DFT results

Within WC, RhPtAl2 (Cmmm) is found to have a DOS near E_F (about ±0.4 eV) of 0.328 states/eV per atom.
CoCu (R-3m) was studied in PBEsol+DMFT, where its largest long-lived d-shell local moment in the paramagnetic state equals 0.827 Bohr magnetons, its max. instantaneous d moment equals 1.618 Bohr magnetons and its quasiparticle mass enhancement equals 2.235.
Within rev-vdW-DF2, a Ti_{Zr} center (13-fold site) in Zr6Sn2O (P4/mnc) (1 of 24 replaced) is found to have a DOS near E_F (about ±0.4 eV) of 0.724 states/eV per atom.
The (100) surface of LaIrSn3 (I4mm) (9.5 Å film) was studied in r²SCAN, where its mean NN distance equals 2.749 angstrom, its film thickness measured between the outermost atomic centers equals 7.903 angstrom and its minimum atomic pair distance r_min equals 2.542 angstrom.